Simulation summary

LiHoAuAl (space group F-43m) / r²SCAN / formation energy per atom: -0.69 eV per atom
C12H12CuN2O7S (space group P-1) / r2SCAN+rVV10 / formation energy per atom: -0.46 eV per atom
O12S3Sn2 (space group P-1) / r²SCAN / formation energy per atom: -1.47 eV per atom
CuF12V2 (space group P-1) / r2SCAN+rVV10 / formation energy per atom: -2.75 eV per atom